Simulation summary

Calculations on Al3PAs2 [P3m1] with GFN1-xTB (tight binding) yield a Hill-averaged shear modulus G_H of 31.07 GPa, a Hill-averaged Young's modulus of 80.95 GPa, an elastic constant C11 of 117.8 GPa, an elastic constant C12 of 47.95 GPa, an elastic constant C13 of 39.49 GPa and an elastic constant C33 of 125.9 GPa.
Calculations on TiMoN2 [P-6m2] with PET-OMat-S (machine-learned potential) yield a Hill-averaged shear modulus G_H of 158.7 GPa, a Hill-averaged Young's modulus of 403.2 GPa, an elastic constant C11 of 510.0 GPa, an elastic constant C12 of 182.3 GPa, an elastic constant C13 of 173.2 GPa and an elastic constant C33 of 559.5 GPa.